With r²SCAN, we obtain for Mg4Pd2In3 [C2/m] a ΔEf of -0.42 eV/atom.
Calculations on intermetallic K₂Ag [P6/mmm, #191] with r²SCAN yield a ΔEf of 0.22 eV/atom.